Computed values

| Crystal | System | Method | Remark | Share of the named motion in the band [%] |
|---|---|---|---|---|
| hydrogen-terminated silicon (100)-(2×1) with one hydrogen atom at each end of every dimer | band of the skeletal bend at Si bonded to C, two O and Si (mixed with the skeletal bend at CH2 bonded to two C; the lower in wavenumber of 2 such; one mode per cell) at the reacting site after the step Si-H* + Si(nPr)(OMe)3 → Si-Si(nPr)(OMe)2* + MeOH, cell covering 1.2 square nanometres | r2SCAN+rVV10 | the product may have lower forms; less sure, as it couples to atoms that were held | 43 |